Relaxed structures from a DFT study of an ordered alloy with Bi on 1 of 8 N sites in AlN (P63mc); wurtzite structure, neutral Al8N7Bi cell of symmetry P3m1, in tension along [0001]

They can include metastable forms, forms that only their symmetry keeps from distorting, and reference structures, such as a clean host or a free molecule. Many lattices were held, and may come from another functional.

The crystal with its guest (Al8N7Bi), relaxed in r2SCAN with its tensile strain held at 1% and its other strains free:
{"group": "P3m1", "cell": {"a": 6.537, "c": 5.311}, "sites": [["Al", "1a", 0, 0, 0.1437], ["Al", "1b", "1/3", "2/3", 0.4857], ["Al", "3d", 0.3878, 0.1939, 0.474], ["Al", "3d", 0.5007, 0.0015, 0.985], ["Bi", "1a", 0, 0, 0.6693], ["N", "1b", "1/3", "2/3", 0.1059], ["N", "3d", 0.3557, 0.1779, 0.1221], ["N", "3d", 0.5003, 0.0006, 0.612]]}

The crystal with its guest (Al8N7Bi), relaxed in r2SCAN with its tensile strain held at 2.5% and its other strains free:
{"group": "P3m1", "cell": {"a": 6.52, "c": 5.39}, "sites": [["Al", "1b", "1/3", "2/3", 0.1424], ["Al", "1c", "2/3", "1/3", 0.4855], ["Al", "3d", 0.1399, 0.2797, 0.4728], ["Al", "3d", 0.332, 0.166, 0.9843], ["Bi", "1b", "1/3", "2/3", 0.671], ["N", "1c", "2/3", "1/3", 0.106], ["N", "3d", 0.1557, 0.3114, 0.1237], ["N", "3d", 0.3325, 0.1662, 0.6122]]}

The crystal with its guest (Al8N7Bi), relaxed in r2SCAN with its tensile strain held at 5% and its other strains free:
{"group": "P3m1", "cell": {"a": 6.492, "c": 5.522}, "sites": [["Al", "1b", "1/3", "2/3", 0.8606], ["Al", "1c", "2/3", "1/3", 0.5125], ["Al", "3d", 0.1406, 0.2812, 0.5288], ["Al", "3d", 0.3323, 0.1662, 0.0157], ["Bi", "1b", "1/3", "2/3", 0.3257], ["N", "1c", "2/3", "1/3", 0.8959], ["N", "3d", 0.1562, 0.3123, 0.8737], ["N", "3d", 0.3322, 0.1661, 0.3889]]}

The crystal with its guest (Al8N7Bi), relaxed in r2SCAN with its tensile strain held at 7.5% and its other strains free:
{"group": "P3m1", "cell": {"a": 6.468, "c": 5.653}, "sites": [["Al", "1a", 0, 0, 0.4929], ["Al", "1c", "2/3", "1/3", 0.1351], ["Al", "3d", 0.0503, 0.5251, 0.4697], ["Al", "3d", 0.1669, 0.3338, 0.9861], ["Bi", "1c", "2/3", "1/3", 0.6776], ["N", "1a", 0, 0, 0.0996], ["N", "3d", 0.0201, 0.5101, 0.1287], ["N", "3d", 0.1674, 0.3348, 0.6084]]}

The crystal with its guest (Al8N7Bi), relaxed in r2SCAN with its tensile strain held at 10% and its other strains free:
{"group": "P3m1", "cell": {"a": 6.447, "c": 5.785}, "sites": [["Al", "1b", "1/3", "2/3", 0.8712], ["Al", "1c", "2/3", "1/3", 0.4916], ["Al", "3d", 0.1428, 0.2855, 0.5319], ["Al", "3d", 0.3332, 0.1666, 0.0086], ["Bi", "1b", "1/3", "2/3", 0.3182], ["N", "1c", "2/3", "1/3", 0.9136], ["N", "3d", 0.1572, 0.3144, 0.8686], ["N", "3d", 0.331, 0.1655, 0.398]]}

The crystal with its guest (Al8N7Bi), relaxed in r2SCAN with its tensile strain held at 8.75% and its other strains free:
{"group": "P3m1", "cell": {"a": 6.457, "c": 5.719}, "sites": [["Al", "1b", "1/3", "2/3", 0.8678], ["Al", "1c", "2/3", "1/3", 0.5004], ["Al", "3d", 0.1421, 0.2842, 0.5311], ["Al", "3d", 0.333, 0.1665, 0.0118], ["Bi", "1b", "1/3", "2/3", 0.3204], ["N", "1c", "2/3", "1/3", 0.9063], ["N", "3d", 0.1569, 0.3138, 0.8699], ["N", "3d", 0.3315, 0.1657, 0.3942]]}

The crystal with its guest (Al8N7Bi), relaxed in r2SCAN with its tensile strain held at 9.38% and its other strains free:
{"group": "P3m1", "cell": {"a": 6.451, "c": 5.752}, "sites": [["Al", "1a", 0, 0, 0.1306], ["Al", "1b", "1/3", "2/3", 0.5056], ["Al", "3d", 0.3819, 0.1909, 0.4684], ["Al", "3d", 0.5001, 0.0002, 0.9889], ["Bi", "1a", 0, 0, 0.6805], ["N", "1b", "1/3", "2/3", 0.0886], ["N", "3d", 0.3527, 0.1763, 0.1306], ["N", "3d", 0.5012, 0.0024, 0.605]]}

The crystal with its guest (Al8N7Bi), relaxed in r2SCAN with its tensile strain held at 12.5% and its other strains free:
{"group": "P3m1", "cell": {"a": 6.453, "c": 5.916}, "sites": [["Al", "1a", 0, 0, 0.1204], ["Al", "1b", "1/3", "2/3", 0.6373], ["Al", "3d", 0.3813, 0.1907, 0.4681], ["Al", "3d", 0.5057, 0.0113, 0.9784], ["Bi", "1a", 0, 0, 0.6792], ["N", "1b", "1/3", "2/3", 0.9732], ["N", "3d", 0.3521, 0.176, 0.1332], ["N", "3d", 0.5072, 0.0144, 0.6117]]}

The crystal with its guest (Al8N7Bi), relaxed in r2SCAN with its tensile strain held at 15% and its other strains free, with forces of up to 0.12 eV/Å left:
{"group": "P3m1", "cell": {"a": 6.426, "c": 6.048}, "sites": [["Al", "1b", "1/3", "2/3", 0.1159], ["Al", "1c", "2/3", "1/3", 0.6371], ["Al", "3d", 0.1437, 0.2873, 0.4686], ["Al", "3d", 0.3222, 0.1611, 0.9833], ["Bi", "1b", "1/3", "2/3", 0.6863], ["N", "1c", "2/3", "1/3", 0.9683], ["N", "3d", 0.1579, 0.3157, 0.1349], ["N", "3d", 0.3207, 0.1603, 0.6053]]}

The crystal with its guest (Al8N7Bi), relaxed in r2SCAN with its tensile strain held at 17.5% and its other strains free:
{"group": "P3m1", "cell": {"a": 6.465, "c": 6.179}, "sites": [["Al", "1b", "1/3", "2/3", 0.1], ["Al", "1c", "2/3", "1/3", 0.5577], ["Al", "3d", 0.1539, 0.3078, 0.4524], ["Al", "3d", 0.3512, 0.1756, 0.1389], ["Bi", "1b", "1/3", "2/3", 0.6956], ["N", "1c", "2/3", "1/3", 0.0334], ["N", "3d", 0.1669, 0.3338, 0.1426], ["N", "3d", 0.3501, 0.1751, 0.4652]]}

The crystal with its guest (Al8N7Bi), relaxed in PBEsol with its tensile strain held at 1% and its other strains free:
{"group": "P3m1", "cell": {"a": 6.537, "c": 5.328}, "sites": [["Al", "1a", 0, 0, 0.1486], ["Al", "1b", "1/3", "2/3", 0.4849], ["Al", "3d", 0.388, 0.194, 0.4733], ["Al", "3d", 0.5004, 0.0007, 0.984], ["Bi", "1a", 0, 0, 0.6741], ["N", "1b", "1/3", "2/3", 0.1057], ["N", "3d", 0.0005, 0.5003, 0.6119], ["N", "3d", 0.3552, 0.1776, 0.1211]]}

The crystal with its guest (Al8N7Bi), relaxed in PBEsol with its tensile strain held at 2.5% and its other strains free:
{"group": "P3m1", "cell": {"a": 6.518, "c": 5.407}, "sites": [["Al", "1a", 0, 0, 0.1475], ["Al", "1b", "1/3", "2/3", 0.4845], ["Al", "3d", 0.3871, 0.1936, 0.4721], ["Al", "3d", 0.5003, 0.0007, 0.983], ["Bi", "1a", 0, 0, 0.6759], ["N", "1b", "1/3", "2/3", 0.1057], ["N", "3d", 0.0003, 0.5001, 0.6122], ["N", "3d", 0.3548, 0.1774, 0.1228]]}

The crystal with its guest (Al8N7Bi), relaxed in PBEsol with its tensile strain held at 5% and its other strains free:
{"group": "P3m1", "cell": {"a": 6.489, "c": 5.539}, "sites": [["Al", "1a", 0, 0, 0.4862], ["Al", "1c", "2/3", "1/3", 0.1445], ["Al", "3d", 0.0522, 0.5261, 0.4703], ["Al", "3d", 0.1668, 0.3336, 0.9828], ["Bi", "1c", "2/3", "1/3", 0.6791], ["N", "1a", 0, 0, 0.1044], ["N", "3d", 0.0209, 0.5104, 0.1255], ["N", "3d", 0.1668, 0.3335, 0.6113]]}

The crystal with its guest (Al8N7Bi), relaxed in PBEsol with its tensile strain held at 7.5% and its other strains free:
{"group": "P3m1", "cell": {"a": 6.463, "c": 5.671}, "sites": [["Al", "1a", 0, 0, 0.4895], ["Al", "1c", "2/3", "1/3", 0.1411], ["Al", "3d", 0.0505, 0.5252, 0.4688], ["Al", "3d", 0.1666, 0.3332, 0.9836], ["Bi", "1c", "2/3", "1/3", 0.6829], ["N", "1a", 0, 0, 0.1011], ["N", "3d", 0.0202, 0.5101, 0.1281], ["N", "3d", 0.1669, 0.3338, 0.6094]]}

The crystal with its guest (Al8N7Bi), relaxed in PBEsol with its tensile strain held at 10% and its other strains free:
{"group": "P3m1", "cell": {"a": 6.44, "c": 5.803}, "sites": [["Al", "1a", 0, 0, 0.5001], ["Al", "1c", "2/3", "1/3", 0.1351], ["Al", "3d", 0.0482, 0.5241, 0.4672], ["Al", "3d", 0.1665, 0.3329, 0.9881], ["Bi", "1c", "2/3", "1/3", 0.6873], ["N", "1a", 0, 0, 0.092], ["N", "3d", 0.0192, 0.5096, 0.1308], ["N", "3d", 0.1673, 0.3345, 0.6039]]}

The crystal with its guest (Al8N7Bi), relaxed in PBEsol with its tensile strain held at 8.75% and its other strains free:
{"group": "P3m1", "cell": {"a": 6.451, "c": 5.737}, "sites": [["Al", "1a", 0, 0, 0.1381], ["Al", "1b", "1/3", "2/3", 0.4948], ["Al", "3d", 0.0003, 0.5001, 0.9857], ["Al", "3d", 0.3827, 0.1913, 0.4679], ["Bi", "1a", 0, 0, 0.685], ["N", "1b", "1/3", "2/3", 0.0966], ["N", "3d", 0.353, 0.1765, 0.1294], ["N", "3d", 0.5004, 0.0009, 0.6068]]}

The crystal with its guest (Al8N7Bi), relaxed in PBEsol with its tensile strain held at 10.63% and its other strains free:
{"group": "P3m1", "cell": {"a": 6.435, "c": 5.836}, "sites": [["Al", "1b", "1/3", "2/3", 0.1334], ["Al", "1c", "2/3", "1/3", 0.505], ["Al", "3d", 0.1429, 0.2859, 0.4666], ["Al", "3d", 0.3337, 0.1669, 0.9899], ["Bi", "1b", "1/3", "2/3", 0.6885], ["N", "1c", "2/3", "1/3", 0.0879], ["N", "3d", 0.1572, 0.3144, 0.1315], ["N", "3d", 0.3317, 0.1659, 0.6017]]}

The crystal with its guest (Al8N7Bi), relaxed in PBEsol with its tensile strain held at 9.38% and its other strains free:
{"group": "P3m1", "cell": {"a": 6.445, "c": 5.77}, "sites": [["Al", "1b", "1/3", "2/3", 0.1367], ["Al", "1c", "2/3", "1/3", 0.4985], ["Al", "3d", 0.1422, 0.2845, 0.4674], ["Al", "3d", 0.3337, 0.1668, 0.9862], ["Bi", "1b", "1/3", "2/3", 0.6857], ["N", "1c", "2/3", "1/3", 0.0937], ["N", "3d", 0.1569, 0.3138, 0.13], ["N", "3d", 0.3321, 0.166, 0.6062]]}

The crystal with its guest (Al8N7Bi), relaxed in PBEsol with its tensile strain held at 12.5% and its other strains free, with forces of up to 0.11 eV/Å left:
{"group": "P3m1", "cell": {"a": 6.451, "c": 5.935}, "sites": [["Al", "1a", 0, 0, 0.6379], ["Al", "1c", "2/3", "1/3", 0.1283], ["Al", "3d", 0.0482, 0.5241, 0.4666], ["Al", "3d", 0.1726, 0.3452, 0.9751], ["Bi", "1c", "2/3", "1/3", 0.6841], ["N", "1a", 0, 0, 0.9708], ["N", "3d", 0.0194, 0.5097, 0.1327], ["N", "3d", 0.1737, 0.3474, 0.6132]]}

The crystal with its guest (Al8N7Bi), relaxed in PBEsol with its tensile strain held at 15% and its other strains free:
{"group": "P3m1", "cell": {"a": 6.422, "c": 6.066}, "sites": [["Al", "1a", 0, 0, 0.3629], ["Al", "1c", "2/3", "1/3", 0.8774], ["Al", "3d", 0.0458, 0.5229, 0.533], ["Al", "3d", 0.1726, 0.3453, 0.0213], ["Bi", "1c", "2/3", "1/3", 0.3099], ["N", "1a", 0, 0, 0.0331], ["N", "3d", 0.0184, 0.5092, 0.8649], ["N", "3d", 0.1734, 0.3468, 0.3918]]}

The crystal with its guest (Al8N7Bi), relaxed in PBEsol with its tensile strain held at 17.5% and its other strains free:
{"group": "P3m1", "cell": {"a": 6.379, "c": 6.198}, "sites": [["Al", "1a", 0, 0, 0.1193], ["Al", "1b", "1/3", "2/3", 0.6327], ["Al", "3d", 0.3757, 0.1879, 0.4658], ["Al", "3d", 0.5053, 0.0106, 0.9934], ["Bi", "1a", 0, 0, 0.7011], ["N", "1b", "1/3", "2/3", 0.9639], ["N", "3d", 0.3501, 0.1751, 0.1399], ["N", "3d", 0.5043, 0.0086, 0.5899]]}

The crystal with its guest (Al8N7Bi), relaxed in RPBE with its tensile strain held at 1% and its other strains free:
{"group": "P3m1", "cell": {"a": 6.623, "c": 5.389}, "sites": [["Al", "1b", "1/3", "2/3", 0.1477], ["Al", "1c", "2/3", "1/3", 0.4847], ["Al", "3d", 0.1393, 0.2786, 0.4734], ["Al", "3d", 0.332, 0.166, 0.9845], ["Bi", "1b", "1/3", "2/3", 0.6719], ["N", "1c", "2/3", "1/3", 0.1056], ["N", "3d", 0.1555, 0.3111, 0.1215], ["N", "3d", 0.3332, 0.1666, 0.612]]}

The crystal with its guest (Al8N7Bi), relaxed in RPBE with its tensile strain held at 2.5% and its other strains free:
{"group": "P3m1", "cell": {"a": 6.605, "c": 5.469}, "sites": [["Al", "1a", 0, 0, 0.485], ["Al", "1c", "2/3", "1/3", 0.1465], ["Al", "3d", 0.0539, 0.527, 0.4723], ["Al", "3d", 0.1672, 0.3344, 0.9839], ["Bi", "1c", "2/3", "1/3", 0.6734], ["N", "1a", 0, 0, 0.1054], ["N", "3d", 0.0217, 0.5109, 0.1231], ["N", "3d", 0.1668, 0.3337, 0.6121]]}

The crystal with its guest (Al8N7Bi), relaxed in RPBE with its tensile strain held at 5% and its other strains free:
{"group": "P3m1", "cell": {"a": 6.577, "c": 5.603}, "sites": [["Al", "1a", 0, 0, 0.1437], ["Al", "1b", "1/3", "2/3", 0.4876], ["Al", "3d", 0.3857, 0.1929, 0.4706], ["Al", "3d", 0.5002, 0.0005, 0.984], ["Bi", "1a", 0, 0, 0.6762], ["N", "1b", "1/3", "2/3", 0.1034], ["N", "3d", 0.3542, 0.1771, 0.1254], ["N", "3d", 0.5003, 0.0007, 0.6111]]}

The crystal with its guest (Al8N7Bi), relaxed in RPBE with its tensile strain held at 7.5% and its other strains free:
{"group": "P3m1", "cell": {"a": 6.551, "c": 5.736}, "sites": [["Al", "1a", 0, 0, 0.4939], ["Al", "1c", "2/3", "1/3", 0.1399], ["Al", "3d", 0.0506, 0.5253, 0.469], ["Al", "3d", 0.1667, 0.3333, 0.9862], ["Bi", "1c", "2/3", "1/3", 0.6799], ["N", "1a", 0, 0, 0.0977], ["N", "3d", 0.0199, 0.51, 0.1279], ["N", "3d", 0.1672, 0.3343, 0.6077]]}

The crystal with its guest (Al8N7Bi), relaxed in RPBE with its tensile strain held at 6.25% and its other strains free:
{"group": "P3m1", "cell": {"a": 6.564, "c": 5.67}, "sites": [["Al", "1a", 0, 0, 0.142], ["Al", "1b", "1/3", "2/3", 0.4903], ["Al", "3d", 0.3849, 0.1924, 0.4698], ["Al", "3d", 0.5001, 0.0003, 0.9849], ["Bi", "1a", 0, 0, 0.6781], ["N", "1b", "1/3", "2/3", 0.1007], ["N", "3d", 0.3537, 0.1769, 0.1267], ["N", "3d", 0.5004, 0.0008, 0.6096]]}

The crystal with its guest (Al8N7Bi), relaxed in RPBE with its tensile strain held at 9.06% and its other strains free:
{"group": "P3m1", "cell": {"a": 6.538, "c": 5.82}, "sites": [["Al", "1a", 0, 0, 0.4978], ["Al", "1c", "2/3", "1/3", 0.8636], ["Al", "3d", 0.0492, 0.5246, 0.532], ["Al", "3d", 0.1665, 0.333, 0.0107], ["Bi", "1c", "2/3", "1/3", 0.3176], ["N", "1a", 0, 0, 0.9092], ["N", "3d", 0.0192, 0.5096, 0.8706], ["N", "3d", 0.1674, 0.3348, 0.3959]]}

The crystal with its guest (Al8N7Bi), relaxed in RPBE with its tensile strain held at 8.75% and its other strains free:
{"group": "P3m1", "cell": {"a": 6.541, "c": 5.803}, "sites": [["Al", "1b", "1/3", "2/3", 0.1373], ["Al", "1c", "2/3", "1/3", 0.5055], ["Al", "3d", 0.1419, 0.2838, 0.4679], ["Al", "3d", 0.3336, 0.1668, 0.9879], ["Bi", "1b", "1/3", "2/3", 0.6815], ["N", "1c", "2/3", "1/3", 0.088], ["N", "3d", 0.1569, 0.3138, 0.129], ["N", "3d", 0.3315, 0.1657, 0.6057]]}

The crystal with its guest (Al8N7Bi), relaxed in RPBE with its tensile strain held at 9.06% and its other strains free:
{"group": "P3m1", "cell": {"a": 6.574, "c": 5.82}, "sites": [["Al", "1b", "1/3", "2/3", 0.1329], ["Al", "1c", "2/3", "1/3", 0.6368], ["Al", "3d", 0.1412, 0.2825, 0.4681], ["Al", "3d", 0.3218, 0.1609, 0.9757], ["Bi", "1b", "1/3", "2/3", 0.6751], ["N", "1c", "2/3", "1/3", 0.9779], ["N", "3d", 0.1566, 0.3133, 0.1288], ["N", "3d", 0.3193, 0.1596, 0.6145]]}

The crystal with its guest (Al8N7Bi), relaxed in RPBE with its tensile strain held at 11.56% and its other strains free:
{"group": "P3m1", "cell": {"a": 6.549, "c": 5.953}, "sites": [["Al", "1a", 0, 0, 0.6383], ["Al", "1c", "2/3", "1/3", 0.1281], ["Al", "3d", 0.0493, 0.5246, 0.4682], ["Al", "3d", 0.1726, 0.3452, 0.976], ["Bi", "1c", "2/3", "1/3", 0.6785], ["N", "1a", 0, 0, 0.9733], ["N", "3d", 0.0193, 0.5096, 0.1311], ["N", "3d", 0.1738, 0.3475, 0.6133]]}

The crystal with its guest (Al8N7Bi), relaxed in RPBE with its tensile strain held at 14.06% and its other strains free:
{"group": "P3m1", "cell": {"a": 6.521, "c": 6.086}, "sites": [["Al", "1a", 0, 0, 0.1229], ["Al", "1b", "1/3", "2/3", 0.6382], ["Al", "3d", 0.3808, 0.1904, 0.4684], ["Al", "3d", 0.5059, 0.0117, 0.9794], ["Bi", "1a", 0, 0, 0.6843], ["N", "1b", "1/3", "2/3", 0.9686], ["N", "3d", 0.3514, 0.1757, 0.1336], ["N", "3d", 0.5065, 0.0131, 0.6085]]}

The crystal with its guest (Al8N7Bi), relaxed in RPBE with its tensile strain held at 16.56% and its other strains free, with forces of up to 0.11 eV/Å left:
{"group": "P3m1", "cell": {"a": 6.478, "c": 6.22}, "sites": [["Al", "1a", 0, 0, 0.6327], ["Al", "1c", "2/3", "1/3", 0.1197], ["Al", "3d", 0.0439, 0.522, 0.4676], ["Al", "3d", 0.1717, 0.3435, 0.9946], ["Bi", "1c", "2/3", "1/3", 0.6965], ["N", "1a", 0, 0, 0.9661], ["N", "3d", 0.0163, 0.5081, 0.1377], ["N", "3d", 0.1708, 0.3415, 0.5898]]}
